Simulation summary

Sc substituting for Al at the Σ11 (113)[1-10] symmetric tilt grain boundary in L12 Al3Sc, 0.9 solute atoms/nm²; r2SCAN (remark: not checked against measurements); ΔE<sub>seg</sub>, most stable site, referenced to the like site in bulk Al<sub>3</sub>Sc (negative for binding) -0.60 eV